Simulation summary

Formula & Space group & Case & Method & Voigt–Reuss–Hill shear modulus [GPa] & Hill-averaged Young's modulus [GPa] & Second-order elastic constant C11 [GPa] & Second-order elastic constant C12 [GPa] & Second-order elastic constant C44 [GPa] & VRH Poisson's ratio \\
\hline
zinc-blende BeSe & F-43m & at 12 GPa & PET-OMAD-S (machine-learned potential) & 58.59 & 151.7 & 174.8 & 97.25 & 77.29 & 0.295 \\